First-principles data

- AlGaO$_3$ in P2$_1$/m, using the ScAlO$_3$ cell parameters: DFT (r2SCAN) (remark: without LO-TO splitting) highest zone-center phonon 744 cm-1
- AlCuNb in P6$_3$/mmc: DFT-PBEsol (remark: without LO-TO splitting) highest zone-center phonon 372 cm-1
- Al$_2$ScN$_3$ in I$\bar{4}$m2: DFT-PBEsol (remark: without LO-TO splitting) highest zone-center phonon 745 cm-1
- ZrTi2InB in P4/mmm: HISS (remark: without LO-TO splitting) highest zone-center phonon 700 cm-1